First-principles data

Ca$_3$W$_2$N$_6$ [I4/mmm] by LDA -> density of electronic states g(E) within roughly 0.4 eV on either side of the Fermi level 0.096 states/eV per atom
CdSnSe2 [P4/mmm] by PBEsol -> density of electronic states g(E) within roughly 0.4 eV on either side of the Fermi level 0.191 states/eV per atom, VRH shear modulus G 28.09 GPa, Young's modulus E in the Hill approximation 73.35 GPa, largest normal-mode wavenumber at the simulation cell's Brillouin-zone center 133.5 cm^-1, enthalpy of mixing ΔH$_{mix}$ from the Fm$\bar{3}$m end members CdSe and SnSe 4.518 meV per atom, Hill-averaged Poisson ratio 0.306
PtMn [P4/mmm], under uniaxial strain of +1.6% in the [001] direction, other dimensions fixed by MVS (remark: doubtful: the run may have ended in a false, metastable or unconverged electronic or spin state) -> density of electronic states g(E) within roughly 0.4 eV on either side of the Fermi level 0.343 states/eV per atom, largest atomic spin magnetic moment 4.122 μ_B [observed: unstrained PtMn (tetragonal, P4/mmm): ordered moment = 4.3 μB (for Mn, 290 K)]
VAu$_5$ [P2/m], under biaxial strain of -0.75% in the (001) plane by HSEsol -> density of electronic states g(E) within roughly 0.4 eV on either side of the Fermi level 0.287 states/eV per atom, largest atomic spin magnetic moment 2.634 μ_B, E(ε) − E(0) 1.020 meV per atom, mean biaxial stress (tension positive) -1.036 GPa
ZrPtSTeSe$_2$ [Cm] by r2SCAN+D3(BJ) -> density of electronic states g(E) within roughly 0.4 eV on either side of the Fermi level 0.136 states/eV per atom, enthalpy of mixing ΔH$_{mix}$ from the Pm end members ZrPtSSe$_3$ and ZrPtSTe$_3$ 22.04 meV per atom
Ga$_2$Al$_3$S$_8$ [C2/m] by PBEsol -> density of electronic states g(E) within roughly 0.4 eV on either side of the Fermi level 0.269 states/eV per atom, VRH shear modulus G 38.22 GPa, Young's modulus E in the Hill approximation 98.95 GPa, Hill-averaged Poisson ratio 0.294, longitudinal sound velocity v$_l$ (polycrystalline) 6.283 km s⁻¹, polycrystalline transverse sound velocity 3.391 km s⁻¹
ZnZrBi [P4/nmm] by r2SCAN+SOC -> density of electronic states g(E) within roughly 0.4 eV on either side of the Fermi level 0.460 states/eV per atom
Pt$_{10}$GaSn [P$\bar{1}$] by LDA -> density of electronic states g(E) within roughly 0.4 eV on either side of the Fermi level 0.858 states/eV per atom
V$_3$C$_2$Si [P6$_3$/mmc], at the lattice parameters of Ti$_3$C$_2$Si by r2SCAN+SOC -> density of electronic states g(E) within roughly 0.4 eV on either side of the Fermi level 0.823 states/eV per atom
BaIn$_2$ [Imma] by PBEsol (remark: doubtful: the average over energy may be far from the value at the Fermi level itself, and can even change the other way) -> density of electronic states g(E) within roughly 0.4 eV on either side of the Fermi level 0.323 states/eV per atom
Zr$_2$As [P4/nmm] by LDA -> density of electronic states g(E) within roughly 0.4 eV on either side of the Fermi level 0.618 states/eV per atom
InBiS$_2$ [C2/m], at a pressure of 8 GPa by optB88-vdW -> density of electronic states g(E) within roughly 0.4 eV on either side of the Fermi level 0.145 states/eV per atom
Bi$_2$Te$_2$SeS [P$\bar{1}$], at the lattice parameters of Sb$_2$Te$_2$SeS by PBEsol -> density of electronic states g(E) within roughly 0.4 eV on either side of the Fermi level 0.484 states/eV per atom
Ti$_6$C$_5$ [C2/m] by PBEsol -> density of electronic states g(E) within roughly 0.4 eV on either side of the Fermi level 0.302 states/eV per atom, VRH shear modulus G 172.5 GPa, Young's modulus E in the Hill approximation 410.1 GPa, Hill-averaged Poisson ratio 0.189, longitudinal sound velocity v$_l$ (polycrystalline) 9.640 km s⁻¹, polycrystalline transverse sound velocity 5.972 km s⁻¹
Pd$_2$B [Pnnm] by vdW-DF-cx -> density of electronic states g(E) within roughly 0.4 eV on either side of the Fermi level 0.262 states/eV per atom
Ta$_2$Nb$_3$VN$_6$ [P$\bar{6}$m2] by LAK -> density of electronic states g(E) within roughly 0.4 eV on either side of the Fermi level 0.254 states/eV per atom
Sr$_4$Pd$_4$SbAs$_3$ [Imm2] by r2SCAN+rVV10 (remark: doubtful) -> density of electronic states g(E) within roughly 0.4 eV on either side of the Fermi level 0.571 states/eV per atom
Ca$_{10}$CuAg [I4/mmm], (110)-plane biaxial strain: +2.4%, cell clamped out of plane by PBEsol -> density of electronic states g(E) within roughly 0.4 eV on either side of the Fermi level 1.063 states/eV per atom, E(ε) − E(0) 6.496 meV per atom, mean biaxial stress (tension positive) 1.157 GPa
ZrSc [Pmma], 1/1 superlattice by TPSS -> density of electronic states g(E) within roughly 0.4 eV on either side of the Fermi level 1.337 states/eV per atom
Ca$_6$MgCd$_3$InGa [I4mm] by HSE06 -> density of electronic states g(E) within roughly 0.4 eV on either side of the Fermi level 0.508 states/eV per atom, enthalpy of mixing ΔH$_{mix}$ from the I4mm end members Ca$_6$MgCd$_3$Ga$_2$ and Ca$_6$MgCd$_3$In$_2$ 4.582 meV per atom
Pd$_3$TeS$_5$ [Cm] by rVV10 -> density of electronic states g(E) within roughly 0.4 eV on either side of the Fermi level 0.369 states/eV per atom, VRH shear modulus G 25.66 GPa, Young's modulus E in the Hill approximation 64.18 GPa, largest normal-mode wavenumber at the simulation cell's Brillouin-zone center 293.9 cm^-1, Hill-averaged Poisson ratio 0.251
Hf3TaS6Se2 [C2/m] by HSE06+D3(BJ) -> density of electronic states g(E) within roughly 0.4 eV on either side of the Fermi level 0.277 states/eV per atom
NbO$_2$ [P6$_3$/mmc] by SCAN+rVV10 -> density of electronic states g(E) within roughly 0.4 eV on either side of the Fermi level 0.659 states/eV per atom
Sn$_3$Se$_4$Te$_2$ [C2/m] by HSE06+D3(BJ) -> density of electronic states g(E) within roughly 0.4 eV on either side of the Fermi level 0.287 states/eV per atom
CuAlO$_2$ [I$\bar{4}$2d] by r2SCAN -> density of electronic states g(E) within roughly 0.4 eV on either side of the Fermi level 0.593 states/eV per atom, largest normal-mode wavenumber at the simulation cell's Brillouin-zone center 800.6 cm^-1
SrAgAl2Si [Imm2] by PBEsol (remark: doubtful: it relaxed to a cell whose proportions differ from the given one's by over 8%) -> density of electronic states g(E) within roughly 0.4 eV on either side of the Fermi level 0.228 states/eV per atom
Cr3WSb8 [P422] by PBEsol+SOC -> density of electronic states g(E) within roughly 0.4 eV on either side of the Fermi level 0.657 states/eV per atom, largest atomic spin magnetic moment 3.202 μ_B, magnitude of the largest atomic orbital magnetic moment 0.039 μ_B
Y$_2$CoRh$_2$Ge [C2/m] by PBEsol -> density of electronic states g(E) within roughly 0.4 eV on either side of the Fermi level 0.751 states/eV per atom, VRH shear modulus G 55.09 GPa, Young's modulus E in the Hill approximation 147.1 GPa, largest normal-mode wavenumber at the simulation cell's Brillouin-zone center 293.7 cm^-1, enthalpy of mixing ΔH$_{mix}$ from the R$\bar{3}$m end members Y$_2$Rh$_3$Ge and Y$_2$Co$_3$Ge -0.874 meV per atom, Hill-averaged Poisson ratio 0.335
Mo$_2$RuIr$_5$Al$_4$ [I4/mmm] by PBEsol -> density of electronic states g(E) within roughly 0.4 eV on either side of the Fermi level 0.320 states/eV per atom
Ir3NiSi2 [P-4m2] by r2SCAN -> density of electronic states g(E) within roughly 0.4 eV on either side of the Fermi level 0.562 states/eV per atom
Sn4SeTe7 [Cm] by rVV10 (remark: doubtful: it relaxed to a cell whose proportions differ from the given one's by over 8%) -> density of electronic states g(E) within roughly 0.4 eV on either side of the Fermi level 0.359 states/eV per atom
Ni$_6$Ga$_4$AlIn [I4/mmm] by PBEsol -> density of electronic states g(E) within roughly 0.4 eV on either side of the Fermi level 0.439 states/eV per atom, VRH shear modulus G 58.25 GPa, Young's modulus E in the Hill approximation 156.6 GPa, largest normal-mode wavenumber at the simulation cell's Brillouin-zone center 267.4 cm^-1, enthalpy of mixing ΔH$_{mix}$ from the P4/mmm end members Ni$_3$Ga$_2$Al and Ni$_3$Ga$_2$In 22.67 meV per atom, Hill-averaged Poisson ratio 0.344